compound, case, theory, remark, shortest pseudocubic lattice parameter [Å], "pseudocubic lattice parameter bpc, with apc ≤ bpc ≤ cpc [Å]", "max(apc, bpc, cpc) [Å]"
Ge-doped tetragonal HfO2 (P42/nmc) with 25% of the cation sites substituted, "σ = 0, single SQS configuration, Hf24Ge8O64", r²SCAN+rVV10, "not checked against measurements; the tetragonal cell is distorted, and is tetragonal only on average", 4.938, 4.999, 5.271
monoclinic Hf0.75Zr0.25O2 (P21/c) with uncompensated O vacancies on 4.69% of O sites, "σ = 0, single SQS configuration, Hf24Zr8O61", r2SCAN, not checked against measurements, 5.117, 5.195, 5.278
tetragonal (P42/nmc) ZrO2 with Pb on 3.12% of the cation sites and compensating vacancies on 1.56% of the O sites, "stress-free, one quasi-random Zr31PbO63 cell", r2SCAN, not checked against measurements, 5.105, 5.106, 5.241
Te-doped antipolar orthorhombic Pbca HfO2 with 12.5% of the cation sites occupied by Te, "σ = 0, single SQS configuration, Hf28Te4O64", r²SCAN+rVV10, not checked against measurements, 5.036, 5.082, 5.260
P21/c-phase HfO2 doped with tin (3.12% of cations) and containing uncompensated oxygen vacancies (3.12% of oxygen sites), "σ = 0, single SQS configuration, Hf31SnO62", r²SCAN+rVV10, not checked against measurements, 5.090, 5.163, 5.284
ZrO2 in the orthorhombic Pbcn structure with 12.5% In and 12.5% Ta substitution on the cation sublattice, "σ = 0, single SQS configuration, Zr24In4Ta4O64", PBEsol, not checked against measurements, 4.951, 5.195, 5.696
"lanthanum and tantalum co-doped Hf0.5Zr0.5O2, monoclinic P21/c polymorph, 6.25% and 6.25% of cation sites respectively", "epitaxially strained to the (001) plane of the polar phase at 0% biaxial strain, in its own lowest-energy orientation, single Hf14Zr14La2Ta2O64 SQS", LDA, not checked against measurements, 5.035, 5.216, 5.239
monoclinic (P21/c) HfO2 with N on 3.12% of the anion sites and F on 3.12% of the anion sites, "variable-cell relaxation to zero stress, Hf32O60N2F2 supercell", PBEsol, not checked against measurements, 5.112, 5.174, 5.281
"vacancy-compensated Cd-doped ZrO2 in the antipolar Pbca structure, 6.25% Cd on cation sites, 3.12% V_O on O sites", "σ = 0, single SQS configuration, Zr30Cd2O62", LDA, not checked against measurements, 4.980, 5.066, 5.219
monoclinic Hf0.5Zr0.5O2 (P21/c) with uncompensated O vacancies on 4.69% of O sites, "σ = 0, single SQS configuration, Hf16Zr16O61", LDA, not checked against measurements, 5.052, 5.171, 5.181
antipolar orthorhombic (Pbca) Hf0.5Zr0.5O2, "clamped to the polar phase's (001) plane at 0% biaxial strain, in its own lowest orientation, one quasi-random Hf16Zr16O64 cell", r2SCAN, not checked against measurements, 5.029, 5.051, 5.267
antipolar orthorhombic (Pbca) Hf0.5Zr0.5O2 with Ti on 6.25% of the cation sites, "clamped to the polar phase's (001) plane at +3% biaxial strain, in its own lowest orientation, one quasi-random Hf15Zr15Ti2O64 cell", r2SCAN, not checked against measurements, 4.887, 5.181, 5.423
"monoclinic (P21/c) Hf0.5Zr0.5O2 with Gd on 12.5% of the cation sites, Ge on 6.25% of the cation sites and compensating vacancies on 3.12% of the O sites", "stress-free, one quasi-random Hf13Zr13Gd4Ge2O62 cell", r²SCAN+rVV10, not checked against measurements, 5.177, 5.182, 5.333
"vacancy-compensated Yb-doped ZrO2 in the antipolar Pbca structure, 18.8% Yb on cation sites, 4.69% V_O on O sites", "σ = 0, single SQS configuration, Zr26Yb6O61", LDA, not checked against measurements; a more distorted form of the stress-free antipolar phase is lower, 5.075, 5.078, 5.163
"Hf0.5Zr0.5O2 in the tetragonal P42/nmc structure with Ni replacing 6.25% of the cations, charge-balanced by vacancies on 3.12% of the O sites", "σ = 0, single SQS configuration, Hf15Zr15Ni2O62", PBEsol, not checked against measurements, 5.053, 5.059, 5.143
P42/nmc ZrO2 containing 3.12 cation% Sn and non-compensating O vacancies on 1.56% of the O sublattice, "σ = 0, single SQS configuration, Zr31SnO63", r²SCAN+rVV10, not checked against measurements, 5.084, 5.084, 5.207
monoclinic (P21/c) Hf0.5Zr0.5O2 with N on 3.12% of the anion sites and compensating vacancies on 1.56% of the O sites, "stress-free, one quasi-random Hf16Zr16O61N2 cell", HSE06, not checked against measurements, 5.145, 5.187, 5.312
"La/W-codoped HfO2 in the antipolar Pbca phase, 6.25 cation% La and 3.12 cation% W", "σ = 0, single SQS configuration, Hf29La2WO64", PBEsol, not checked against measurements, 5.032, 5.083, 5.241
antipolar Pbca polymorph of Hf0.5Zr0.5O2 co-substituted with lanthanum (3.12% of metal sites) and scandium (3.12% of metal sites) and compensated by oxygen vacancies (1.56% of oxygen sites), "σ = 0, single SQS configuration, Hf15Zr15LaScO63", r²SCAN+rVV10, not checked against measurements, 5.019, 5.090, 5.250
Zr-doped tetragonal HfO2 (P42/nmc) with 25% of the cation sites substituted, "σ = 0, single SQS configuration, Hf24Zr8O64", r2SCAN, -, 5.067, 5.067, 5.207
ZrO2 in the tetragonal P42/nmc structure with Nb replacing 3.12% of the cations and N replacing 1.56% of the anions, "σ = 0, single SQS configuration, Zr31NbO63N", HSE06, not checked against measurements, 5.073, 5.073, 5.204
"tetragonal (P42/nmc) Hf0.5Zr0.5O2 doped with Sc on 6.25% of the cation sites, with compensating vacancies on 1.56% and uncompensated vacancies on 1.56% of the O sites", "σ = 0, single SQS configuration, Hf15Zr15Sc2O62", PBEsol, "not checked against measurements; the tetragonal cell is distorted, and is tetragonal only on average", 5.059, 5.062, 5.150
P21/c-phase Hf0.5Zr0.5O2 doped with silicon (6.25% of cations) and containing uncompensated oxygen vacancies (3.12% of oxygen sites), "σ = 0, single SQS configuration, Hf15Zr15Si2O62", LDA, not checked against measurements, 5.061, 5.080, 5.265
monoclinic (P21/c) HfO2 with Mn on 3.12% of the cation sites and compensating vacancies on 1.56% of the O sites, "stress-free, one quasi-random Hf31MnO63 cell", PBEsol, not checked against measurements, 5.102, 5.171, 5.274